{"formula": "MgSO4", "sg": "I-4, tetragonal", "case": "uniaxial ε_[001] = +1%, ε_⊥ = 0", "xc": "DFT-HSE06", "nearest-neighbor distance averaged over all atoms [Å]": 1.536, "shortest center-to-vertex distance in the O coordination polyhedron [Å]": 1.458, "maximum distance from O to its first-shell neighbors [Å]": 1.458}
{"formula": "YNiB2", "sg": "Amm2, orthorhombic", "case": "uniaxial ε_[100] = +2.25%, ε_⊥ = 0", "xc": "DFT-r2SCAN", "nearest-neighbor distance averaged over all atoms [Å]": 1.976, "shortest center-to-vertex distance in the Y coordination polyhedron [Å]": 2.750, "maximum distance from Y to its first-shell neighbors [Å]": 3.165}
{"formula": "Ca2SnF8", "sg": "C2/m, monoclinic", "case": "applied [010]–[001] shear of +0.75%", "xc": "DFT-r2SCAN", "nearest-neighbor distance averaged over all atoms [Å]": 2.066, "shortest center-to-vertex distance in the Sn coordination polyhedron [Å]": 1.936, "maximum distance from Sn to its first-shell neighbors [Å]": 1.991}
{"formula": "Ruddlesden-Popper Sr2TiO4", "case": "applied [110]–[001] shear of +1.2%", "xc": "DFT-r2SCAN", "nearest-neighbor distance averaged over all atoms [Å]": 2.109, "shortest center-to-vertex distance in the Sr coordination polyhedron [Å]": 2.477, "maximum distance from Sr to its first-shell neighbors [Å]": 2.761}
{"formula": "HfZr2N", "sg": "C2, monoclinic", "case": "uniaxial ε_[100] = +1%, ε_⊥ = 0", "xc": "DFT-r2SCAN", "nearest-neighbor distance averaged over all atoms [Å]": 2.256, "shortest center-to-vertex distance in the Hf coordination polyhedron [Å]": 2.239, "maximum distance from Hf to its first-shell neighbors [Å]": 2.249}
{"formula": "BaRh2O6", "sg": "P-31m", "case": "on the lattice of CaRh2O6", "xc": "DFT-PBEsol", "nearest-neighbor distance averaged over all atoms [Å]": 1.968, "average of the 6 shortest interatomic distances from the Ba site [Å]": 2.467}
{"formula": "ordered Ga0.5Al1.5NBi", "sg": "Cmm2, orthorhombic", "case": "constrained to the GaAl3N2Sb2 lattice", "xc": "DFT-r2SCAN", "nearest-neighbor distance averaged over all atoms [Å]": 2.159, "average of the 5 shortest interatomic distances from the Bi site [Å]": 2.869}
{"formula": "In3Al2P3Sb2", "sg": "R3m", "case": "on the lattice of In3Al2As3Sb2", "xc": "DFT-r2SCAN", "nearest-neighbor distance averaged over all atoms [Å]": 2.587, "average of the 4 shortest interatomic distances from the P site [Å]": 2.601}